Calculated properties

As3Co3Mn2V (Imm2), substrate: GaAs(001); r2SCAN meta-GGA; strain at the best simple match to GaAs(001) 2.6 %
Nb6Rh (Cmmm); DFT (PBE); formation energy -0.03 eV/atom
ordered Cs1.5Li1.5As (R-3m); r2SCAN+rVV10; formation energy -0.64 eV/atom
Cl6ReV (R3), transition: Néel; PBE+U linear response, mean field; mean-field Néel temperature by linear response 360 K
YH2S2I (P21/m); r2SCAN+D4; magnetic moment 0.00 μB/atom
Fe2LaNO3 (P6_322); DFT (PBE); magnetic moment 0.00 μB/atom
La2TeI2 (P-3m1); DFT (PBE); magnetic moment 0.00 μB/atom
PbTiO3 (Fd-3m); DFT (PBE); bulk modulus 138 GPa [lab value: PbTiO3 (P4mm): bulk modulus 81.56 GPa]
BFN2Sr2 (P4/nmm); r2SCAN meta-GGA; formation energy -1.95 eV/atom
lithium molybdenum selenide (Pcca); HSE06 hybrid DFT; calculated band gap 0.53 eV
Cs2AgPdBr5 (P4/mmm); r2SCAN+rVV10; volume 33.4 Å³/atom
BaMg2Sb2 (P-3m1); diffusion Monte Carlo on cohesion (with LDA's fixed nodes); cohesive energy by diffusion Monte Carlo 3.00 eV per atom
La2CBr2 (P-3m1), compare: mixture; PBE against the same mixture; energy in PBE above the mixture of its competing phases 143 meV per atom
In2HfCl6 (P21/c); HSE06 hybrid DFT; calculated band gap 3.91 eV
Mn2MoO5 (I4_1/amd); r2SCAN+U; lead of parallel spins over the best other order -36 meV per magnetic atom
double perovskite Ba2NbO6Sc, compare: mixture; PBE against the same mixture; energy in PBE above the mixture of its competing phases -75 meV per atom